DFT results

crystal & case & method & remark & result \\
\hline
bare Si(100), with buckled dimers (p(2×2)) & C atom (in C2H5; bonded to 2 H and C, and to Si of the surface) of reacted GaEt3 (split into C4H10Ga (on Si) and C2H5 (on Si)), coverage 0.85 per nm² & HSE06 ΔSCF on r²SCAN+rVV10 geometries & not checked against measurements; other products may be lower & core-level C 1s binding-energy shift (relative to C bonded to 2 H, C and Ga in gaseous GaEt3) -0.28 eV \\
amorphous Al2O3 surface at a coverage of 7.2 OH per nm² & surface O atom (bonded to O and 2 Al; 2.3 Å below the adsorbate-free surface's top heavy atom) beside reacted F2 (split into 2 × F (on Al)), surface concentration Γ = 0.90 nm⁻² & r²SCAN+rVV10 & one small patch, and a learned potential made the glass; the surface is metastable, as it has a lower form; other products may be lower & d(O–O) 1.48 Å; shortest O–Al bond 1.81 Å; longest O–Al bond length 1.96 Å \\
hydroxylated m-ZrO2(-111), bridging OH coverage 4.5 nm⁻² & reaction O-H* + Hf(NMe2)4 → O-Hf(NMe2)3* + HNMe2 (Hf(NMe2)4 = tetrakis(dimethylamido)hafnium) at a full inhibitor layer of butanal (bound by butanal + H* → C4H9O*; 3.0 per nm²), surface cell area 1.33 nm² & ωB97M-V//r²SCAN+rVV10 & not checked against measurements & adsorbed-product state energy with respect to the isolated reactants -1.39 eV \\
gas-phase dissociative ionization e⁻ + SnCl2(NEt2) → SnCl(NEt2)⁺ + Cl + 2 e⁻ & - & PBE0-D3(BJ)//ωB97X-D3(BJ) & not checked against measurements & thermochemical threshold at 0 K 9.83 eV \\